gas-phase reaction between WCl₅ and SiCl₂ yielding the insertion product W(SiCl₃)Cl₄ by CCSD(T)//ωB97X-D3(BJ) (remark: the same calculation in ωB97M-V missed its lab check on transition metals' reaction enthalpies; strong spin-orbit coupling is left out) => ΔH_rxn at 298 K -157.3 kJ mol⁻¹
lone gold atom on a free-standing one-layer 1H-WSe₂ membrane with one missing Se atom in the top face by RPBE on r2SCAN+rVV10 geometries (remark: the same calculation in r2SCAN+rVV10 missed its lab check) => binding energy at the global-minimum site with respect to the free atom, positive if bound 1.79 eV, transition-state energy for penetration relative to the free atom 3.56 eV, ΔE_min (ref. adatom on pristine sheet) -1.53 eV, energy of the penetration transition state referenced to the adatom on the pristine sheet 3.81 eV
a-Al₂O₃ with an OH site density of 7.2 sites/nm², inhibitor layer of imidazole (bound by imidazole → imidazole*), supercell area of 1.11 nm² by HSE06-D3(BJ)//r2SCAN+rVV10 (remark: r2SCAN+rVV10 missed its lab check on layers' densities and losses; one more molecule would fit; one patch of a glass that a learned potential made; the slab has a lower form) => ΔE per molecule added, θ = 0.9 → 1.8 nm⁻² -1.07 eV, ΔE per molecule added, θ = 1.8 → 2.7 nm⁻² -0.62 eV
CoH(CO)₃⁻ + CO channel of dissociative attachment to CoH(CO)₄ in the gas phase by ωB97M-V//ωB97X-D3(BJ) (remark: not checked against measurements; the double hybrid and the other functionals disagree) => 0 K thermochemical threshold energy -0.22 eV
amorphous Si4O5N2, one HCl molecule, at one cell's bottleneck, in a ring of 6 Si, 1 N and 5 O atoms, centred 1.93 Å from the nearest atom of the undisturbed glass, closest contact H to O 2.25 Å, at the transition state by r2SCAN+rVV10 (remark: a learned potential made the glass; for the intact gas, which may also react with the glass) => net AIM charge on the molecule 0.02 e, guest molecule bond length 1.280 Å, largest shift in position of a host atom 0.67 Å, strain energy E_strain of the host glass 1.05 eV
Ta(CH₃CH(CH₂)CH₃)Br₄* → TaBr₄* + CH₃CH(CH₂)CH₃* on the Al-terminated Al₃Ta(110) surface by harmonic transition-state theory on RPBE//rev-vdW-DF2 (remark: the barrier may be too low, as DFT didn't follow the whole path) => log10 of the forward rate constant in s⁻¹ at 200 °C 8.3, log10 of the forward rate constant in s⁻¹ at 300 °C 9.1, log10 of the forward rate constant in s⁻¹ at 400 °C 9.6, log10 of the site-normalized backward rate constant in s⁻¹ at unit coverages, 300 °C -2.2
amorphous Si₃N₄ slab bearing 4.3 NH₂ and 4.3 NH per square nanometer of surface, etch step (*N)3Si(NH2) + HF(g) → (*N)2SiF(NH2) + *NH (HF breaking the Si-N back bond), reacting Si initially has N nearest neighbors at 1.72, 1.75, 1.77 and 1.77 Å and loses its bond to the one at 1.77 Å, 1.16 nm² cell by r2SCAN+rVV10 (remark: one patch of a glass that a learned potential made; one site of one small amorphous model; the surface is metastable, as it has a lower form) => highest occupied orbital energy of the initial slab on the absolute vacuum scale -4.52 eV, lowest unoccupied level of the slab relative to the vacuum level before reaction -0.78 eV
gas-phase reaction TaI5 → TaI4 + I by a collision-limit estimate on ωB97M(2)//PBE0-D3(BJ) (remark: not checked against measurements) => maximum possible log10 k∞ at 200 °C, k∞ in s⁻¹ -3.5, maximum possible log10 k∞ at 300 °C, k∞ in s⁻¹ 0.0, maximum possible log10 k∞ at 400 °C, k∞ in s⁻¹ 2.6
pristine TiN(100), ordered monolayer of the phosphonic acid C4H11O3P (R-PO(OH)2 → RPO3H* + ½ H2, R = butyl) by optB88-vdW on rev-vdW-DF2 geometries (remark: this kind of calculation missed its lab check) => optimal packing density among 3.2, 3.74 and 4.48 (lowest energy per molecule) 4.48 molecules/nm²
loss of the CH₃C(CH₂)(CH₃)N ligand from Mo(CH₃C(CH₂)(CH₃)N)* to the Mo(321) surface, leaving Mo* by r2SCAN+rVV10//rev-vdW-DF2 (remark: the same calculation in rev-vdW-DF2 missed its lab check; an earlier saddle may be higher) => barrier height from the adsorbed reactant to the transition state 0.76 eV
the aqueous equilibrium [Ga(NH3)2(H2O)4]³⁺ + NH3 ⇌ [Ga(NH3)3(H2O)3]³⁺ + H2O by ωB97M-V/SMD//B3LYP-D4 with 12 explicit outer waters plus a DLPNO-CCSD(T) correction found without them (remark: the same calculation in ωB97M-V/SMD missed its lab check; the method's mean absolute error on like measurements is 2.3 log units) => log stability constant (log₁₀ K) at 25 °C 4.0
interstitial O₂ in amorphous InGaZnO_x (In:Ga:Zn = 2:1:2), at a site beside a void where it rests at charge 0 as a triplet O2 molecule, with O bonded to Zn at 2.35 Å, and O bonded to In at 2.56 Å by HSE06 (relaxed in HSE06) (remark: a learned potential made the glass; not checked against measurements, and a related check on crystals missed; one site in one model) => effective correlation energy U_eff 0.17 eV
sinoite (disilicon dinitride oxide), silicon vacancy defect, spin magnetic moments of 1 and 0 μB in charge states -1 and -2, respectively, metastable in charge state -2 by HSE06 hybrid DFT (remark: one charge is never the lowest (negative U); the carrier changes its orbital on the way; from an extrapolated curve; such barriers missed their lab check, and real ones can be far lower) => classical hole capture barrier at charge -2 from the configuration coordinate diagram 0.51 eV
amorphous ternary oxide containing gallium and zinc in a mole ratio of 1 to 2, Zn atom (neighbours O at 1.87, 1.96, 2.02 and 2.05 Å; nearest metal Zn at 2.76 Å; 4.53 Å from the defect) at an O vacancy (charge +1; the missing O was bonded to 1 Ga and 3 Zn; nearest metals Zn at 1.6 Å, Zn at 1.9 Å, Zn at 2.2 Å, Ga at 3.2 Å and Zn at 3.2 Å) by HSE06 on r2SCAN geometries (remark: not checked against measurements; a learned potential made the glass; the isotropic part lacks core polarization; this form is never the stable one in HSE06) => ⁶⁷Zn Fermi contact coupling constant 18.0 MHz, ⁶⁷Zn hyperfine tensor eigenvalue closest to zero 17.3 MHz, principal ⁶⁷Zn HFCC (middle in magnitude) 17.5 MHz, largest-magnitude principal value of the ⁶⁷Zn hyperfine tensor 19.2 MHz
atomic Ni adsorbed on Al/Ni-terminated NiAl(110) precovered with 6.4 O per nm², A = 0.94 nm² by r2SCAN+rVV10//rev-vdW-DF2 (remark: the same calculation in rev-vdW-DF2 missed its lab check on clean surfaces; the search may have missed a lower arrangement of the layer) => formation energy relative to Ni(s) 1.28 eV, coverage-induced change in adsorption energy from the clean surface (positive if weaker) 0.08 eV
Fe diffusion along the Σ9 (221)[1-10] symmetric tilt grain boundary in fcc Cu by DFT (PBEsol) (remark: the same calculation in r2SCAN missed its lab check) => energy of substitutional Fe relative to the lowest-energy Fe configuration there 0.00 eV, ΔE(Fe_Cu–V_Cu) vs. the lowest-energy Fe configuration there 0.70 eV, interstitial or interstitialcy Fe defect energy, with the most stable Fe state there as zero 1.05 eV
rock salt magnesium oxide, phosphorus replacing oxygen, charge +2, spin 1/2, about C2 symmetry, nucleus: O with 6 Mg at 2.09 to 2.18 Å, 2.84 Å from the atom with the most spin, mean of 2 alike by HSE06 hybrid DFT (remark: this charge is never the stable one) => ¹⁷O hyperfine coupling (A_xx + A_yy + A_zz)/3 -10.5 MHz, ¹⁷O dipolar hyperfine coupling T (A∥ = a_iso + 2T) -6.09 MHz, ¹⁷O quadrupole coupling constant -0.99 MHz, asymmetry parameter of the electric-field-gradient (EFG) tensor 0.67, site spin magnetisation (Voronoi-cell integration) 0.036 electrons, PAW-sphere s spin population of the atom 0.002 electrons
F on O's site in amorphous In-Ga oxide (In:Ga = 1:1), at an O site originally bonded to Ga at 1.83 Å, In at 2.11 Å, In at 2.16 Å by HSE06 (relaxed in HSE06) (remark: a learned potential made the glass; not checked against measurements; one site in one model; includes a lasting rearrangement of the glass) => E_CBM - E(+1/−1) -0.48 eV
reaction NbH3Cp2* + H* → NbH3(Cp)* + CpH* on Si-terminated NbSi2(10-12) by rev-vdW-DF2 (remark: this method missed its lab check; the saddle is only one stage's, and another may be higher; the barrier may be far too high, as the path may not begin at the reactant's lowest pose; DFT didn't follow the whole path) => activation energy E_a (reference: reactants adsorbed separately) 1.41 eV
bare Ru(0001) slab, reaction Ru(tmm)(CO)3 → C7H5O3Ru* + H* (by C-H scission; Ru(tmm)(CO)3 = tricarbonyl(trimethylenemethane)ruthenium) at a full inhibitor layer of butanal (bound by butanal → C4H7O* + ½ H2; 3.8 per nm²), 1.57 nm² periodic slab, gas held at 10 Pa by transition-state theory on rev-vdW-DF2//r2SCAN+rVV10 (remark: not checked against measurements; the inhibitors move aside, over an unknown barrier; with estimated vibrations) => Arrhenius parameter E_a for the rate constant from the adsorbed state at 250 °C 1.05 eV, lg(k/s⁻¹) for the reaction starting from the adsorbed state, 250 °C 2.3, log10(k_rev/s⁻¹) at 250 °C 6.6, log10 of the reaction probability at 250 °C -11.3
vanadium trialuminide in I4/mmm, #139, chlorine replacing aluminum, Al site (2b) in the TiAl3-type structure by RPBE + defect scattering theory (remark: not checked against measurements; only the initial slope, as a whole at.% may add far less; it's magnetic in only some functionals) => direction-averaged residual resistivity per atomic percent in the dilute limit 432 μΩ cm per at.%
splitting of CHCCHCHCHC* into co-products CHCCH* and CHCHC* on the (211) face of rhodium by optB88-vdW//rev-vdW-DF2 (remark: not checked against measurements) => ΔE of reaction with adsorbates at infinite separation 0.17 eV
(101)-oriented α-cristobalite SiO₂ with 4.9 × 10¹⁴ surface OCH₃ groups/cm², surface O atom (bonded to C and Si; 1.3 Å below the surface's top heavy atom; one of 4 alike) by PBEsol ΔSCF on r2SCAN+rVV10 geometries (remark: its lab check passed, but had no case like this) => oxygen 1s ionisation energy referred to the vacuum level and calibrated against one measured line 537.18 eV, O 1s chemical shift referenced to the substrate's own O 1s line 0.31 eV
x = 1.75 composition of a-SiOₓ modeled by Si₄₀O₇₀, reaction Si-O + H2O → Si-OH + H-O of one molecule with one Si-O bond, typical-bond average, N = 3 by r2SCAN+rVV10 (remark: this method missed its lab check on reaction energies; the glass is a bond-switching model) => energy change on reaction, starting from the free gas and the gas-free glass (negative when favoured) 0.58 eV